Relaxed structures from a DFT study of W at the Σ19 (331)[1-10] symmetric tilt grain boundary in fcc Cu

They can include metastable forms and reference structures, such as a clean host or a free molecule. Learned potentials proposed many of the starting structures, and made any amorphous part.

A periodic cell (Cu223W), relaxed in r2SCAN with the first 40 atoms held:
224
Lattice="10.1135 0 0 5.0567 11.0209 0 0 0 23.4153" pbc="T T T"
Cu 6.321 10.588 0.041
Cu 8.849 10.588 0.041
Cu 11.377 10.588 0.041
Cu 13.906 10.588 0.041
Cu 3.793 7.366 0.924
Cu 6.321 7.366 0.924
Cu 8.849 7.366 0.924
Cu 11.377 7.366 0.924
Cu 2.528 1.456 1.102
Cu 5.057 1.456 1.102
Cu 7.585 1.456 1.102
Cu 10.113 1.456 1.102
Cu 3.793 3.481 1.735
Cu 6.321 3.481 1.735
Cu 8.849 3.481 1.735
Cu 11.377 3.481 1.735
Cu 5.057 9.271 1.764
Cu 7.585 9.271 1.764
Cu 10.113 9.271 1.764
Cu 12.641 9.271 1.764
Cu 2.528 3.761 21.651
Cu 5.057 3.761 21.651
Cu 7.585 3.761 21.651
Cu 10.113 3.761 21.651
Cu 6.321 8.992 21.681
Cu 8.849 8.992 21.681
Cu 11.377 8.992 21.681
Cu 13.906 8.992 21.681
Cu 5.057 6.966 22.313
Cu 7.585 6.966 22.313
Cu 10.113 6.966 22.313
Cu 12.641 6.966 22.313
Cu 1.264 1.856 22.492
Cu 3.793 1.856 22.492
Cu 6.321 1.856 22.492
Cu 8.849 1.856 22.492
Cu 3.793 5.078 23.374
Cu 6.321 5.078 23.374
Cu 8.849 5.078 23.374
Cu 11.377 5.078 23.374
Cu 5.056 5.628 2.309
Cu 7.584 5.628 2.309
Cu 10.112 5.63 2.306
Cu 12.641 5.628 2.31
Cu 1.262 0.126 2.718
Cu 3.79 0.127 2.715
Cu 6.32 0.126 2.716
Cu 8.849 0.125 2.719
Cu 3.792 7.699 3.338
Cu 6.317 7.699 3.337
Cu 8.845 7.694 3.337
Cu 11.377 7.693 3.337
Cu 2.528 2.148 3.482
Cu 7.583 2.147 3.482
Cu 10.112 2.145 3.485
Cu 5.056 2.15 3.479
Cu 3.791 4.238 4.111
Cu 6.319 4.237 4.111
Cu 8.85 4.234 4.107
Cu 11.374 4.235 4.107
Cu 5.054 9.69 4.287
Cu 7.582 9.688 4.287
Cu 10.11 9.685 4.275
Cu 12.639 9.687 4.287
Cu 7.581 6.245 4.908
Cu 10.111 6.244 4.905
Cu 12.643 6.246 4.909
Cu 5.055 6.253 4.915
Cu 3.789 0.678 5.141
Cu 6.321 0.678 5.142
Cu 1.264 0.68 5.153
Cu 8.844 0.68 5.153
Cu 2.522 2.742 5.848
Cu 5.054 2.733 5.844
Cu 7.587 2.743 5.847
Cu 8.845 8.248 5.844
Cu 11.376 8.247 5.844
Cu 10.111 2.735 5.856
Cu 3.789 8.256 5.853
Cu 6.319 8.255 5.852
Cu 3.796 4.789 6.55
Cu 6.312 4.788 6.549
Cu 8.846 4.797 6.545
Cu 11.376 4.796 6.545
Cu 10.11 10.246 6.78
Cu 5.054 10.254 6.794
Cu 7.58 10.25 6.797
Cu 12.641 10.251 6.799
Cu 5.054 6.818 7.415
Cu 7.574 6.805 7.399
Cu 10.111 6.809 7.398
Cu 12.649 6.806 7.401
Cu 1.257 1.242 7.602
Cu 8.85 1.243 7.602
Cu 3.783 1.251 7.583
Cu 6.326 1.253 7.583
Cu 2.521 3.331 8.221
Cu 5.054 3.327 8.225
Cu 7.587 3.332 8.221
Cu 10.11 3.333 8.22
Cu 6.312 8.806 8.375
Cu 8.832 8.78 8.368
Cu 11.389 8.78 8.368
Cu 13.909 8.808 8.376
Cu 3.793 5.347 8.968
Cu 6.314 5.347 8.968
Cu 8.844 5.354 8.962
Cu 11.377 5.353 8.961
W 10.11 10.838 9.4
Cu 5.053 10.875 9.41
Cu 7.551 10.875 9.428
Cu 12.668 10.875 9.43
Cu 5.052 7.221 9.928
Cu 7.568 7.213 9.921
Cu 10.109 7.204 9.922
Cu 12.65 7.213 9.921
Cu 1.248 2.027 9.988
Cu 3.774 2.03 9.989
Cu 6.33 2.031 9.989
Cu 8.854 2.028 9.989
Cu 2.517 4.071 10.606
Cu 5.052 4.059 10.611
Cu 7.587 4.072 10.607
Cu 10.109 4.069 10.604
Cu 6.308 9.111 10.807
Cu 8.83 9.07 10.83
Cu 11.385 9.069 10.83
Cu 13.907 9.11 10.808
Cu 3.792 0.403 11.746
Cu 6.32 0.403 11.746
Cu 3.786 5.946 11.674
Cu 6.315 5.946 11.674
Cu 8.843 5.954 11.68
Cu 11.371 5.955 11.679
Cu 1.26 0.412 11.752
Cu 8.853 0.412 11.752
Cu 3.786 3.665 12.637
Cu 6.328 3.665 12.637
Cu 8.85 3.656 12.632
Cu 11.378 3.657 12.631
Cu 5.055 9.561 12.827
Cu 7.574 9.568 12.829
Cu 10.111 9.562 12.826
Cu 12.648 9.567 12.829
Cu 3.788 7.539 13.449
Cu 6.323 7.539 13.448
Cu 2.527 1.747 13.471
Cu 7.586 1.746 13.471
Cu 10.114 1.748 13.465
Cu 5.057 1.751 13.466
Cu 8.846 7.541 13.455
Cu 11.379 7.541 13.454
Cu 2.524 5.389 14.035
Cu 5.056 5.394 14.02
Cu 7.587 5.389 14.035
Cu 10.113 5.388 14.024
Cu 6.321 10.896 14.432
Cu 8.849 10.896 14.434
Cu 11.377 10.896 14.434
Cu 13.905 10.896 14.432
Cu 3.794 3.316 15.046
Cu 6.32 3.316 15.047
Cu 8.851 3.316 15.048
Cu 11.375 3.316 15.048
Cu 5.057 8.865 15.202
Cu 7.588 8.867 15.201
Cu 10.114 8.868 15.199
Cu 12.64 8.868 15.201
Cu 3.791 6.775 15.827
Cu 6.323 6.774 15.826
Cu 8.851 6.775 15.831
Cu 11.376 6.775 15.831
Cu 2.528 1.328 15.999
Cu 5.056 1.326 15.999
Cu 7.584 1.328 15.999
Cu 10.113 1.327 15.995
Cu 2.528 4.757 16.626
Cu 5.056 4.761 16.625
Cu 7.585 4.757 16.628
Cu 10.113 4.76 16.63
Cu 6.322 10.331 16.859
Cu 8.849 10.331 16.864
Cu 11.378 10.331 16.864
Cu 13.904 10.33 16.859
Cu 3.792 2.757 17.564
Cu 6.32 2.757 17.565
Cu 8.849 2.755 17.565
Cu 11.376 2.755 17.565
Cu 5.056 8.266 17.569
Cu 7.586 8.265 17.565
Cu 10.112 8.268 17.567
Cu 12.64 8.266 17.565
Cu 3.791 6.203 18.269
Cu 6.321 6.203 18.269
Cu 8.848 6.203 18.271
Cu 11.378 6.202 18.271
Cu 2.527 0.752 18.501
Cu 5.056 0.752 18.503
Cu 7.585 0.752 18.502
Cu 10.112 0.75 18.502
Cu 2.527 4.187 19.132
Cu 5.056 4.187 19.133
Cu 7.585 4.186 19.133
Cu 10.113 4.186 19.132
Cu 6.321 9.757 19.302
Cu 8.848 9.758 19.305
Cu 11.377 9.758 19.304
Cu 13.905 9.757 19.301
Cu 5.056 7.665 19.935
Cu 7.585 7.667 19.933
Cu 10.112 7.666 19.932
Cu 12.64 7.668 19.932
Cu 1.263 2.192 20.078
Cu 3.792 2.193 20.078
Cu 6.321 2.194 20.078
Cu 8.848 2.193 20.078
Cu 3.79 5.641 20.699
Cu 6.321 5.641 20.699
Cu 8.849 5.641 20.7
Cu 11.376 5.641 20.699
Cu 2.527 0.122 21.104
Cu 5.057 0.121 21.106
Cu 7.585 0.121 21.103
Cu 10.113 0.121 21.105

A periodic cell (Cu223W), relaxed in r2SCAN with the first 40 atoms held:
224
Lattice="10.1135 0 0 5.0567 11.0209 0 0 0 23.4153" pbc="T T T"
Cu 6.321 10.588 0.041
Cu 8.849 10.588 0.041
Cu 11.377 10.588 0.041
Cu 13.906 10.588 0.041
Cu 3.793 7.366 0.924
Cu 6.321 7.366 0.924
Cu 8.849 7.366 0.924
Cu 11.377 7.366 0.924
Cu 2.528 1.456 1.102
Cu 5.057 1.456 1.102
Cu 7.585 1.456 1.102
Cu 10.113 1.456 1.102
Cu 3.793 3.481 1.735
Cu 6.321 3.481 1.735
Cu 8.849 3.481 1.735
Cu 11.377 3.481 1.735
Cu 5.057 9.271 1.764
Cu 7.585 9.271 1.764
Cu 10.113 9.271 1.764
Cu 12.641 9.271 1.764
Cu 2.528 3.761 21.651
Cu 5.057 3.761 21.651
Cu 7.585 3.761 21.651
Cu 10.113 3.761 21.651
Cu 6.321 8.992 21.681
Cu 8.849 8.992 21.681
Cu 11.377 8.992 21.681
Cu 13.906 8.992 21.681
Cu 5.057 6.966 22.313
Cu 7.585 6.966 22.313
Cu 10.113 6.966 22.313
Cu 12.641 6.966 22.313
Cu 1.264 1.856 22.492
Cu 3.793 1.856 22.492
Cu 6.321 1.856 22.492
Cu 8.849 1.856 22.492
Cu 3.793 5.078 23.374
Cu 6.321 5.078 23.374
Cu 8.849 5.078 23.374
Cu 11.377 5.078 23.374
Cu 5.057 5.63 2.313
Cu 7.583 5.629 2.312
Cu 10.113 5.627 2.308
Cu 12.641 5.627 2.311
Cu 1.263 0.128 2.715
Cu 3.791 0.128 2.713
Cu 6.32 0.131 2.713
Cu 8.848 0.128 2.713
Cu 3.792 7.696 3.34
Cu 6.319 7.699 3.343
Cu 8.845 7.695 3.339
Cu 11.375 7.698 3.33
Cu 2.523 2.155 3.478
Cu 5.055 2.154 3.484
Cu 7.584 2.153 3.484
Cu 10.117 2.155 3.477
Cu 3.793 4.237 4.114
Cu 6.32 4.241 4.119
Cu 8.846 4.237 4.113
Cu 11.376 4.236 4.113
Cu 5.054 9.693 4.284
Cu 7.582 9.693 4.283
Cu 10.107 9.69 4.272
Cu 12.644 9.689 4.273
Cu 10.11 6.247 4.906
Cu 12.641 6.247 4.907
Cu 5.054 6.252 4.92
Cu 7.584 6.252 4.92
Cu 1.262 0.689 5.146
Cu 3.78 0.699 5.134
Cu 6.319 0.678 5.139
Cu 8.858 0.699 5.133
Cu 8.842 8.256 5.849
Cu 11.374 8.255 5.832
Cu 2.527 2.746 5.854
Cu 5.062 2.731 5.859
Cu 7.575 2.731 5.858
Cu 10.11 2.747 5.854
Cu 3.795 8.257 5.851
Cu 6.319 8.258 5.855
Cu 3.801 4.792 6.552
Cu 6.318 4.8 6.563
Cu 8.835 4.791 6.551
Cu 11.376 4.798 6.55
Cu 5.063 10.266 6.785
Cu 7.572 10.267 6.784
Cu 10.088 10.28 6.762
Cu 12.663 10.281 6.763
Cu 5.063 6.82 7.422
Cu 7.575 6.818 7.421
Cu 10.093 6.8 7.403
Cu 12.655 6.802 7.404
Cu 6.318 1.238 7.609
Cu 1.261 1.258 7.596
Cu 3.784 1.254 7.598
Cu 8.853 1.255 7.598
Cu 2.528 3.344 8.225
Cu 5.057 3.332 8.229
Cu 7.58 3.332 8.229
Cu 10.109 3.344 8.225
Cu 6.319 8.819 8.37
Cu 8.814 8.818 8.367
W 11.375 8.817 8.406
Cu 13.937 8.819 8.372
Cu 3.801 5.361 8.984
Cu 6.318 5.36 8.99
Cu 8.836 5.361 8.984
Cu 11.375 5.368 8.977
Cu 5.057 10.898 9.407
Cu 7.579 10.896 9.407
Cu 10.107 10.894 9.433
Cu 12.644 10.894 9.433
Cu 1.261 2.031 9.979
Cu 3.781 2.029 9.986
Cu 6.316 2.018 9.996
Cu 8.853 2.029 9.987
Cu 5.061 7.241 9.954
Cu 7.574 7.241 9.953
Cu 10.086 7.209 9.975
Cu 12.661 7.21 9.975
Cu 5.053 4.043 10.609
Cu 7.582 4.044 10.609
Cu 2.522 4.065 10.61
Cu 10.113 4.065 10.61
Cu 8.847 9.147 10.797
Cu 13.897 9.147 10.8
Cu 6.315 9.156 10.785
Cu 11.374 9.087 10.899
Cu 3.809 5.915 11.697
Cu 6.316 5.925 11.673
Cu 8.823 5.914 11.698
Cu 11.373 5.94 11.7
Cu 1.267 0.426 11.752
Cu 3.787 0.428 11.756
Cu 6.323 0.401 11.76
Cu 8.86 0.428 11.758
Cu 3.792 3.632 12.634
Cu 6.323 3.637 12.636
Cu 8.854 3.631 12.635
Cu 11.38 3.641 12.631
Cu 5.061 9.559 12.816
Cu 7.58 9.559 12.815
Cu 10.091 9.574 12.851
Cu 12.662 9.575 12.853
Cu 3.793 7.532 13.449
Cu 6.321 7.528 13.444
Cu 8.85 7.532 13.449
Cu 2.525 1.742 13.484
Cu 5.059 1.732 13.477
Cu 7.586 1.732 13.478
Cu 10.121 1.741 13.484
Cu 11.378 7.553 13.457
Cu 2.527 5.386 14.024
Cu 5.059 5.374 14.029
Cu 7.584 5.373 14.03
Cu 10.115 5.385 14.024
Cu 6.322 10.883 14.439
Cu 8.838 10.889 14.446
Cu 11.378 10.884 14.446
Cu 13.919 10.889 14.446
Cu 3.794 3.312 15.048
Cu 8.849 3.311 15.049
Cu 6.322 3.304 15.055
Cu 11.379 3.32 15.053
Cu 5.061 8.856 15.197
Cu 7.585 8.855 15.197
Cu 10.11 8.858 15.213
Cu 12.649 8.858 15.213
Cu 3.796 6.766 15.828
Cu 6.322 6.766 15.824
Cu 8.849 6.765 15.828
Cu 11.379 6.77 15.832
Cu 2.527 1.325 16.004
Cu 5.054 1.319 16.003
Cu 7.588 1.319 16.004
Cu 10.116 1.326 16.004
Cu 2.531 4.755 16.63
Cu 5.059 4.753 16.628
Cu 7.584 4.752 16.629
Cu 10.112 4.755 16.63
Cu 6.322 10.325 16.863
Cu 8.847 10.323 16.866
Cu 11.378 10.324 16.866
Cu 13.91 10.323 16.866
Cu 6.321 2.748 17.57
Cu 1.264 2.755 17.57
Cu 3.794 2.754 17.567
Cu 8.848 2.754 17.567
Cu 5.06 8.259 17.565
Cu 7.583 8.259 17.565
Cu 10.113 8.259 17.572
Cu 12.643 8.259 17.572
Cu 3.794 6.2 18.273
Cu 6.321 6.198 18.267
Cu 8.847 6.199 18.272
Cu 11.377 6.197 18.273
Cu 2.529 0.749 18.503
Cu 5.056 0.747 18.505
Cu 7.585 0.747 18.505
Cu 10.112 0.749 18.503
Cu 2.529 4.184 19.134
Cu 5.057 4.184 19.134
Cu 7.584 4.183 19.135
Cu 10.113 4.184 19.135
Cu 6.322 9.756 19.304
Cu 8.849 9.753 19.304
Cu 11.378 9.753 19.304
Cu 13.907 9.753 19.304
Cu 5.057 7.665 19.933
Cu 7.582 7.665 19.933
Cu 10.112 7.663 19.936
Cu 12.641 7.664 19.936
Cu 1.264 2.19 20.08
Cu 3.793 2.191 20.078
Cu 6.321 2.19 20.08
Cu 8.849 2.191 20.079
Cu 3.792 5.639 20.701
Cu 6.32 5.641 20.698
Cu 8.848 5.639 20.701
Cu 11.377 5.639 20.702
Cu 2.529 0.12 21.105
Cu 5.056 0.119 21.106
Cu 7.585 0.119 21.105
Cu 10.113 0.12 21.104

A periodic cell (Cu223W), relaxed in r2SCAN with the first 40 atoms held:
224
Lattice="10.1135 0 0 5.0567 11.0209 0 0 0 23.4153" pbc="T T T"
Cu 6.321 10.588 0.041
Cu 8.849 10.588 0.041
Cu 11.377 10.588 0.041
Cu 13.906 10.588 0.041
Cu 3.793 7.366 0.924
Cu 6.321 7.366 0.924
Cu 8.849 7.366 0.924
Cu 11.377 7.366 0.924
Cu 2.528 1.456 1.102
Cu 5.057 1.456 1.102
Cu 7.585 1.456 1.102
Cu 10.113 1.456 1.102
Cu 3.793 3.481 1.735
Cu 6.321 3.481 1.735
Cu 8.849 3.481 1.735
Cu 11.377 3.481 1.735
Cu 5.057 9.271 1.764
Cu 7.585 9.271 1.764
Cu 10.113 9.271 1.764
Cu 12.641 9.271 1.764
Cu 2.528 3.761 21.651
Cu 5.057 3.761 21.651
Cu 7.585 3.761 21.651
Cu 10.113 3.761 21.651
Cu 6.321 8.992 21.681
Cu 8.849 8.992 21.681
Cu 11.377 8.992 21.681
Cu 13.906 8.992 21.681
Cu 5.057 6.966 22.313
Cu 7.585 6.966 22.313
Cu 10.113 6.966 22.313
Cu 12.641 6.966 22.313
Cu 1.264 1.856 22.492
Cu 3.793 1.856 22.492
Cu 6.321 1.856 22.492
Cu 8.849 1.856 22.492
Cu 3.793 5.078 23.374
Cu 6.321 5.078 23.374
Cu 8.849 5.078 23.374
Cu 11.377 5.078 23.374
Cu 5.057 5.63 2.31
Cu 7.584 5.63 2.311
Cu 10.112 5.629 2.308
Cu 12.642 5.629 2.308
Cu 1.263 0.13 2.715
Cu 3.79 0.13 2.717
Cu 6.32 0.131 2.716
Cu 8.849 0.13 2.716
Cu 3.791 7.703 3.337
Cu 6.319 7.707 3.333
Cu 8.849 7.703 3.337
Cu 11.377 7.699 3.335
Cu 2.526 2.15 3.492
Cu 5.055 2.151 3.484
Cu 7.584 2.151 3.484
Cu 10.113 2.151 3.491
Cu 3.791 4.238 4.112
Cu 6.32 4.237 4.112
Cu 8.85 4.24 4.111
Cu 11.377 4.239 4.113
Cu 5.056 9.698 4.282
Cu 7.583 9.698 4.282
Cu 10.114 9.697 4.278
Cu 12.639 9.697 4.279
Cu 5.058 6.257 4.902
Cu 7.583 6.258 4.904
Cu 10.113 6.257 4.91
Cu 12.64 6.256 4.909
Cu 1.263 0.688 5.16
Cu 3.791 0.683 5.154
Cu 6.32 0.687 5.151
Cu 8.849 0.683 5.152
Cu 6.32 8.265 5.843
Cu 8.849 8.268 5.843
Cu 11.377 8.268 5.845
Cu 13.905 8.268 5.843
Cu 2.526 2.74 5.866
Cu 5.052 2.743 5.853
Cu 7.586 2.743 5.851
Cu 10.112 2.74 5.865
Cu 3.791 4.808 6.542
Cu 6.319 4.808 6.541
Cu 8.848 4.808 6.542
Cu 11.376 4.801 6.547
Cu 5.059 10.263 6.793
Cu 7.581 10.263 6.795
Cu 10.112 10.262 6.792
Cu 12.64 10.261 6.79
Cu 5.058 6.835 7.395
Cu 7.583 6.834 7.395
Cu 10.115 6.83 7.399
Cu 12.639 6.83 7.399
Cu 3.793 1.246 7.603
Cu 8.846 1.245 7.6
Cu 6.32 1.251 7.601
Cu 1.262 1.251 7.655
Cu 2.526 3.336 8.245
Cu 5.06 3.345 8.211
Cu 7.578 3.345 8.209
Cu 10.114 3.336 8.244
Cu 6.32 8.819 8.373
Cu 8.855 8.814 8.363
Cu 11.377 8.816 8.369
Cu 13.9 8.813 8.362
Cu 3.801 5.375 8.946
Cu 8.839 5.374 8.945
Cu 6.32 5.371 8.951
Cu 11.377 5.377 8.953
Cu 5.051 10.864 9.421
Cu 7.586 10.864 9.42
Cu 10.115 10.884 9.407
Cu 12.636 10.884 9.406
Cu 5.049 7.231 9.912
Cu 7.587 7.231 9.911
Cu 10.111 7.228 9.929
Cu 12.64 7.228 9.931
Cu 3.82 2.043 9.979
Cu 6.319 2.029 9.975
Cu 8.818 2.044 9.973
W 1.262 2.022 10.189
Cu 5.065 4.083 10.596
Cu 7.572 4.081 10.594
Cu 10.077 4.149 10.608
Cu 2.561 4.15 10.609
Cu 6.316 9.077 10.814
Cu 8.849 9.122 10.789
Cu 11.371 9.13 10.788
Cu 13.894 9.124 10.788
Cu 3.765 0.404 11.728
Cu 6.321 0.409 11.738
Cu 8.88 0.406 11.728
Cu 3.815 5.985 11.691
Cu 6.318 5.956 11.664
Cu 8.819 5.984 11.689
Cu 11.373 5.984 11.697
Cu 1.267 0.261 11.868
Cu 11.378 3.647 12.582
Cu 3.8 3.659 12.625
Cu 6.322 3.655 12.625
Cu 8.844 3.658 12.622
Cu 5.028 9.474 12.838
Cu 7.611 9.472 12.839
Cu 10.113 9.55 12.813
Cu 12.639 9.551 12.812
Cu 2.521 1.745 13.439
Cu 7.589 1.737 13.45
Cu 10.122 1.745 13.439
Cu 5.055 1.737 13.451
Cu 3.765 7.511 13.501
Cu 6.319 7.498 13.479
Cu 8.874 7.509 13.499
Cu 11.377 7.536 13.485
Cu 2.521 5.369 14.033
Cu 5.051 5.37 14.036
Cu 7.59 5.37 14.035
Cu 10.12 5.368 14.032
Cu 6.321 10.857 14.422
Cu 8.844 10.885 14.415
Cu 11.378 10.887 14.418
Cu 13.912 10.885 14.414
Cu 3.792 3.301 15.038
Cu 6.321 3.303 15.038
Cu 8.851 3.302 15.036
Cu 11.379 3.317 15.022
Cu 5.055 8.851 15.22
Cu 7.588 8.851 15.22
Cu 10.116 8.87 15.209
Cu 12.64 8.87 15.21
Cu 6.322 6.759 15.844
Cu 11.377 6.768 15.843
Cu 3.791 6.765 15.852
Cu 8.851 6.765 15.85
Cu 2.524 1.32 15.973
Cu 5.055 1.317 15.983
Cu 7.588 1.317 15.983
Cu 10.118 1.32 15.972
Cu 2.529 4.744 16.628
Cu 5.057 4.742 16.628
Cu 7.587 4.742 16.628
Cu 10.113 4.745 16.627
Cu 6.321 10.328 16.86
Cu 8.848 10.329 16.858
Cu 11.377 10.332 16.858
Cu 13.907 10.329 16.858
Cu 1.264 2.747 17.552
Cu 3.791 2.742 17.559
Cu 6.321 2.743 17.555
Cu 8.851 2.742 17.559
Cu 5.058 8.264 17.578
Cu 7.584 8.263 17.578
Cu 10.114 8.265 17.572
Cu 12.64 8.265 17.573
Cu 3.793 6.195 18.275
Cu 6.321 6.193 18.274
Cu 8.849 6.195 18.274
Cu 11.378 6.194 18.271
Cu 2.527 0.749 18.493
Cu 5.055 0.747 18.498
Cu 7.586 0.747 18.499
Cu 10.113 0.749 18.494
Cu 2.528 4.176 19.131
Cu 5.057 4.175 19.131
Cu 7.585 4.176 19.131
Cu 10.113 4.177 19.13
Cu 6.32 9.757 19.305
Cu 8.849 9.756 19.303
Cu 11.377 9.757 19.303
Cu 13.905 9.756 19.304
Cu 5.056 7.663 19.937
Cu 7.584 7.664 19.937
Cu 10.113 7.664 19.934
Cu 12.64 7.664 19.935
Cu 1.264 2.187 20.075
Cu 3.792 2.186 20.078
Cu 6.321 2.187 20.075
Cu 8.849 2.186 20.078
Cu 3.792 5.637 20.699
Cu 6.32 5.637 20.699
Cu 8.848 5.638 20.698
Cu 11.377 5.638 20.698
Cu 2.528 0.121 21.101
Cu 5.056 0.119 21.104
Cu 7.585 0.119 21.106
Cu 10.114 0.12 21.103

A periodic cell (Cu223W), relaxed in r2SCAN with the first 40 atoms held:
224
Lattice="10.1135 0 0 5.0567 11.0209 0 0 0 23.4153" pbc="T T T"
Cu 6.321 10.588 0.041
Cu 8.849 10.588 0.041
Cu 11.377 10.588 0.041
Cu 13.906 10.588 0.041
Cu 3.793 7.366 0.924
Cu 6.321 7.366 0.924
Cu 8.849 7.366 0.924
Cu 11.377 7.366 0.924
Cu 2.528 1.456 1.102
Cu 5.057 1.456 1.102
Cu 7.585 1.456 1.102
Cu 10.113 1.456 1.102
Cu 3.793 3.481 1.735
Cu 6.321 3.481 1.735
Cu 8.849 3.481 1.735
Cu 11.377 3.481 1.735
Cu 5.057 9.271 1.764
Cu 7.585 9.271 1.764
Cu 10.113 9.271 1.764
Cu 12.641 9.271 1.764
Cu 2.528 3.761 21.651
Cu 5.057 3.761 21.651
Cu 7.585 3.761 21.651
Cu 10.113 3.761 21.651
Cu 6.321 8.992 21.681
Cu 8.849 8.992 21.681
Cu 11.377 8.992 21.681
Cu 13.906 8.992 21.681
Cu 5.057 6.966 22.313
Cu 7.585 6.966 22.313
Cu 10.113 6.966 22.313
Cu 12.641 6.966 22.313
Cu 1.264 1.856 22.492
Cu 3.793 1.856 22.492
Cu 6.321 1.856 22.492
Cu 8.849 1.856 22.492
Cu 3.793 5.078 23.374
Cu 6.321 5.078 23.374
Cu 8.849 5.078 23.374
Cu 11.377 5.078 23.374
Cu 5.057 5.627 2.311
Cu 7.584 5.627 2.311
Cu 10.113 5.628 2.309
Cu 12.641 5.628 2.309
Cu 1.263 0.127 2.714
Cu 3.791 0.128 2.714
Cu 6.32 0.128 2.711
Cu 8.848 0.128 2.715
Cu 3.792 7.692 3.337
Cu 6.319 7.694 3.337
Cu 8.846 7.693 3.337
Cu 11.375 7.694 3.337
Cu 2.529 2.151 3.48
Cu 5.056 2.152 3.481
Cu 7.584 2.151 3.482
Cu 10.111 2.151 3.48
Cu 3.792 4.238 4.114
Cu 6.321 4.239 4.116
Cu 8.849 4.238 4.114
Cu 11.377 4.236 4.105
Cu 5.056 9.688 4.278
Cu 7.583 9.687 4.279
Cu 10.111 9.688 4.276
Cu 12.641 9.687 4.276
Cu 5.057 6.248 4.919
Cu 7.584 6.249 4.919
Cu 10.113 6.247 4.91
Cu 12.642 6.246 4.91
Cu 1.264 0.689 5.134
Cu 3.794 0.682 5.142
Cu 6.32 0.68 5.137
Cu 8.848 0.683 5.142
Cu 2.528 2.741 5.85
Cu 10.113 2.741 5.85
Cu 3.794 8.253 5.843
Cu 6.321 8.251 5.849
Cu 8.848 8.253 5.843
Cu 11.378 8.255 5.843
Cu 5.058 2.741 5.85
Cu 7.582 2.74 5.85
Cu 11.377 4.797 6.548
Cu 3.794 4.797 6.559
Cu 6.32 4.803 6.565
Cu 8.847 4.797 6.558
Cu 5.062 10.261 6.768
Cu 7.58 10.261 6.77
Cu 10.113 10.255 6.779
Cu 12.641 10.255 6.778
Cu 5.056 6.819 7.422
Cu 7.587 6.819 7.421
Cu 10.11 6.814 7.396
Cu 12.647 6.814 7.396
Cu 1.264 1.24 7.585
Cu 3.793 1.24 7.584
Cu 6.32 1.237 7.584
Cu 8.848 1.24 7.584
Cu 2.529 3.328 8.219
Cu 5.058 3.325 8.22
Cu 7.584 3.325 8.22
Cu 10.114 3.328 8.218
Cu 8.839 8.829 8.346
Cu 13.919 8.831 8.346
Cu 6.322 8.827 8.358
Cu 11.38 8.814 8.355
Cu 3.803 5.344 8.985
Cu 8.841 5.343 8.984
Cu 6.322 5.351 8.997
Cu 11.379 5.356 8.972
Cu 5.053 10.876 9.395
Cu 7.589 10.874 9.396
Cu 10.12 10.855 9.399
Cu 12.635 10.856 9.398
Cu 10.085 7.248 9.873
Cu 12.673 7.249 9.874
Cu 5.07 7.254 9.916
Cu 7.572 7.254 9.916
Cu 1.265 1.993 9.96
Cu 3.796 1.989 9.957
Cu 6.321 1.98 9.959
Cu 8.847 1.99 9.957
Cu 2.525 4.022 10.606
Cu 5.063 3.996 10.605
Cu 7.579 3.995 10.605
Cu 10.116 4.023 10.607
Cu 8.848 9.133 10.787
Cu 11.375 9.072 10.815
Cu 13.901 9.136 10.785
Cu 6.318 9.152 10.786
Cu 3.832 5.926 11.624
Cu 6.322 5.918 11.64
Cu 8.813 5.928 11.621
Cu 3.791 0.406 11.747
Cu 6.321 0.386 11.736
Cu 8.85 0.408 11.748
W 11.381 6.044 11.713
Cu 1.264 0.419 11.756
Cu 3.791 3.672 12.647
Cu 6.322 3.669 12.647
Cu 8.853 3.673 12.648
Cu 11.379 3.659 12.65
Cu 5.053 9.545 12.812
Cu 7.583 9.546 12.811
Cu 10.109 9.549 12.822
Cu 12.642 9.548 12.822
Cu 3.765 7.513 13.425
Cu 6.317 7.52 13.424
Cu 8.869 7.514 13.423
Cu 2.531 1.744 13.467
Cu 5.056 1.746 13.452
Cu 7.585 1.747 13.453
Cu 10.111 1.743 13.468
Cu 11.373 7.589 13.6
Cu 5.056 5.391 14.032
Cu 7.585 5.393 14.032
Cu 2.521 5.389 14.063
Cu 10.118 5.39 14.063
Cu 6.32 10.89 14.419
Cu 8.848 10.888 14.421
Cu 11.377 10.891 14.426
Cu 13.905 10.888 14.421
Cu 6.321 3.311 15.046
Cu 3.796 3.31 15.054
Cu 8.845 3.309 15.055
Cu 11.376 3.309 15.055
Cu 5.056 8.857 15.181
Cu 7.585 8.857 15.18
Cu 10.094 8.891 15.238
Cu 12.659 8.89 15.238
Cu 3.794 6.782 15.834
Cu 6.321 6.777 15.818
Cu 8.848 6.782 15.832
Cu 11.378 6.785 15.901
Cu 2.528 1.322 15.991
Cu 5.057 1.321 15.99
Cu 7.582 1.321 15.991
Cu 10.111 1.321 15.992
Cu 2.533 4.753 16.643
Cu 5.056 4.761 16.622
Cu 7.587 4.762 16.621
Cu 10.108 4.753 16.642
Cu 6.32 10.325 16.848
Cu 8.838 10.339 16.864
Cu 11.376 10.335 16.872
Cu 13.914 10.338 16.864
Cu 8.846 2.749 17.567
Cu 1.263 2.75 17.562
Cu 3.794 2.75 17.566
Cu 6.32 2.757 17.557
Cu 5.057 8.267 17.559
Cu 7.583 8.268 17.558
Cu 10.109 8.274 17.588
Cu 12.645 8.273 17.588
Cu 3.792 6.203 18.274
Cu 6.321 6.204 18.264
Cu 8.849 6.204 18.273
Cu 11.377 6.196 18.294
Cu 2.523 0.751 18.502
Cu 5.056 0.753 18.502
Cu 7.583 0.752 18.502
Cu 10.116 0.751 18.502
Cu 2.528 4.179 19.138
Cu 5.056 4.187 19.129
Cu 7.585 4.187 19.128
Cu 10.113 4.178 19.139
Cu 6.32 9.757 19.299
Cu 8.846 9.76 19.304
Cu 11.376 9.762 19.312
Cu 13.906 9.759 19.304
Cu 5.055 7.667 19.93
Cu 7.583 7.668 19.93
Cu 10.112 7.667 19.941
Cu 12.641 7.666 19.941
Cu 1.263 2.191 20.08
Cu 3.792 2.19 20.079
Cu 6.321 2.194 20.077
Cu 8.848 2.188 20.078
Cu 3.792 5.639 20.699
Cu 6.32 5.642 20.698
Cu 8.848 5.64 20.698
Cu 11.377 5.639 20.707
Cu 2.528 0.12 21.105
Cu 5.056 0.122 21.107
Cu 7.585 0.122 21.107
Cu 10.113 0.12 21.105
